Calculated properties

When neutral Ga_{Cu} in Cu2GaInO4 (space group P-3m1) (pure-element reservoirs, 32-atom supercell) is calculated with PET-OMat-S+D3(BJ) (machine-learned potential), the formation enthalpy is -0.21 eV. When neutral Se_{W} in WMoSe2Te2 (space group P-6m2) (pure-element reservoirs, 24-atom supercell) is calculated with rVV10, the formation enthalpy is 3.62 eV.